Simulation summary

When In [I4/mmm] (body-centred tetragonal structure, in tension along [001], other stresses relaxed) is calculated with r2SCAN (remark: in r2SCAN the structure is unstable, or nearly so, even before it's strained), the separation of the neighboring indium atoms pulled apart most under tensile loading to 27.5% strain is 3.862 angstrom, the separation of the neighboring indium atoms pulled apart most under tensile loading to 30% strain is 3.913 angstrom, the separation of the neighboring indium atoms pulled apart most under tensile loading to 32.5% strain is 3.964 angstrom, the separation of the neighboring indium atoms pulled apart most under tensile loading to 35% strain is 4.016 angstrom, the separation of the neighboring indium atoms pulled apart most under tensile loading to 37.5% strain is 4.068 angstrom and the separation of the neighboring indium atoms pulled apart most under tensile loading to 40% strain is 4.120 angstrom.